Simulation summary

r2SCAN on HSE06 geometries gives Ir on Ga's site in wurtzite GaN (P63mc) (charge +1, spin 1/2, about Cs symmetry) a total gallium spin population of 0.06 electrons, a total iridium spin population of 0.55 electrons and a total nitrogen spin population of 0.39 electrons.